amorphous In-Ga-O with In:Ga = 1:5, Ga atom (bonded to 4 O at 1.80 to 1.85 Å), quenched, defect-free, sample ID 4 / r2SCAN with semicore states (remark: such values missed their lab check; a learned potential made the glass) / ⁷¹Ga quadrupole coupling constant (C_Q) 5.2 MHz
amorphous Ga-Zn-O with Ga:Zn = 2:1, Ga atom (bonded to 4 O at 1.80 to 1.87 Å), quenched, defect-free, sample ID 4 / r2SCAN with semicore states (remark: such values missed their lab check; a learned potential made the glass) / ⁷¹Ga quadrupole coupling constant (C_Q) 14.3 MHz
amorphous In-Ga oxide (In:Ga = 1:2), Ga atom (bonded to 5 O at 1.84 to 2.18 Å), defect-free, quenched sample 4 / LAK on r2SCAN geometries (remark: such values missed their lab check; a learned potential made the glass) / ⁷¹Ga quadrupole coupling constant (C_Q) -18.5 MHz
amorphous In-Ga-Zn oxide (In:Ga:Zn = 1:4:1), Ga atom (bonded to 4 O at 1.81 to 1.89 Å) (the 2nd highest in coupling of 4 such), defect-free, quenched sample 3 / LAK on r2SCAN geometries (remark: such values missed their lab check; a learned potential made the glass) / ⁷¹Ga quadrupole coupling constant (C_Q) 21.5 MHz